{"compound": "Mg3RuPd2Ga3", "space_group": "P-62m", "method": "DFT-r2SCAN", "plasma frequency [eV]": 4.07, "RMS Fermi velocity [×10⁵ m/s]": 5.87, "ρ_0 × λ [×10⁻¹⁶ Ω m²]": 18.1, "plasma frequency along the direction where it is lowest [eV]": 4.04, "maximum plasma frequency [eV]": 4.11, "electrical resistivity times electron mean free path (ρ·λ) for transport along the best axis [×10⁻¹⁶ Ω m²]": 17.3}
{"compound": "NbV2Pd6", "space_group": "C2/m", "method": "DFT-r2SCAN", "plasma frequency [eV]": 2.08, "RMS Fermi velocity [×10⁵ m/s]": 2.59, "ρ_0 × λ [×10⁻¹⁶ Ω m²]": 32.1, "plasma frequency along the direction where it is lowest [eV]": 1.39, "maximum plasma frequency [eV]": 2.47, "electrical resistivity times electron mean free path (ρ·λ) for transport along the best axis [×10⁻¹⁶ Ω m²]": 23.3}
{"compound": "VNiSb2", "space_group": "Pnma", "method": "DFT-r2SCAN", "plasma frequency [eV]": 2.76, "RMS Fermi velocity [×10⁵ m/s]": 3.56, "ρ_0 × λ [×10⁻¹⁶ Ω m²]": 24.6, "plasma frequency along the direction where it is lowest [eV]": 1.29, "maximum plasma frequency [eV]": 4.33, "electrical resistivity times electron mean free path (ρ·λ) for transport along the best axis [×10⁻¹⁶ Ω m²]": 10.5}
{"compound": "MoSi", "space_group": "Pnma", "method": "DFT-r2SCAN", "plasma frequency [eV]": 1.49, "RMS Fermi velocity [×10⁵ m/s]": 3.38, "ρ_0 × λ [×10⁻¹⁶ Ω m²]": 83.1, "plasma frequency along the direction where it is lowest [eV]": 1.05, "maximum plasma frequency [eV]": 1.78, "electrical resistivity times electron mean free path (ρ·λ) for transport along the best axis [×10⁻¹⁶ Ω m²]": 58.6}